| formula | case | theory | remark | adsorption energy (negative if bound) [eV] | change in adsorption energy from the clean surface (positive if weaker) [eV] |
|---|---|---|---|---|---|
| Ir(CH2CHCH2)3 adsorbed on Ir(211) precovered with 7.7 NH per nm² | 1.82 nm² cell | optB88-vdW//rev-vdW-DF2 | the same calculation in rev-vdW-DF2 missed its lab check on clean surfaces | -1.73 | 3.60 |